Simulation summary

Within r²SCAN, a defect pair of titanium substituting for hafnium and phosphorus substituting for silicon in tetragonal hafnium silicate (I41/amd, tetragonal) (charge -1, Cs symmetry) is found to have a mean P–O distance (defect P to 4 O neighbours) of 1.537 Å and a total spin moment m_spin of 2 μ_B.